Simulation summary

r2SCAN gives LaNiGe<sub>2</sub>Si (space group I4mm, No. 107) a magnetization M of 0.00 μB per atom.